Simulation summary

Compound & System & Theory & Remark & Reaction energy (from the separated reactants to the adsorbed products) [eV] \\
\hline
bare Ru(0001) & reaction Ru(tmm)(CO)3 → Ru(tmm)(CO)2* + CO* (Ru(tmm)(CO)3 = tricarbonyl(trimethylenemethane)ruthenium) at a full inhibitor layer of (dimethylamino)trimethylsilane (bound by SiMe3(NMe2) → SiC5H14N* + ½ H2; 1.9 per nm²), 1.57 nm² cell & optB88-vdW//r2SCAN+rVV10 & not checked against measurements; the inhibitors move aside, over an unknown barrier & -2.32 \\